Simulation summary

* gas-phase reaction PtBr4 → PtBr3 + Br: PBE0-D3(BJ) (remark: a ground state's spin is unsure) Pt-L bond length in the reactant (L = leaving ligand, bound through Br) 2.367 Å, total Wiberg-Mayer bond order to the leaving ligand 0.71, inverse compliance constant of the breaking bond 225 N/m, Q_Bader(L), L = leaving ligand, reactant geometry -0.16 e, ΔE_elec for dissociation into unrelaxed fragments 177 kJ mol⁻¹